With PET-MAD, by classical dynamics, we obtain for AgCl6KMg2 in No. 26 (element: Ag, temperature: 600, vacancies: 0) (remark: an upper limit) a log₁₀ of the silver tracer diffusion coefficient D* (or its upper limit) in the pristine crystal at 600 K, from MD with a universal interatomic potential of -7.69 cm²/s and a log10 of the Ag-ion conductivity (or its upper bound) at 600 K in the defect-free crystal from MD with a universal machine-learning potential of -3.59 S/cm.
With PET-MAD, by classical dynamics, we obtain for KAgCa2Cl6 in Cmcm (element: Ag, temperature: 600, vacancies: 0) (remark: an upper limit) a log₁₀ of the silver tracer diffusion coefficient D* (or its upper limit) in the pristine crystal at 600 K, from MD with a universal interatomic potential of -5.85 cm²/s and a log10 of the Ag-ion conductivity (or its upper bound) at 600 K in the defect-free crystal from MD with a universal machine-learning potential of -1.82 S/cm.